According to r²SCAN+rVV10, Mn₃IrPt₁₁Ga in P4mm has a density of states within about 0.4 eV of the Fermi energy of 0.651 states/eV per atom, a spin polarization around the Fermi energy of 18.12 % and a maximum local spin moment of 4.120 μB.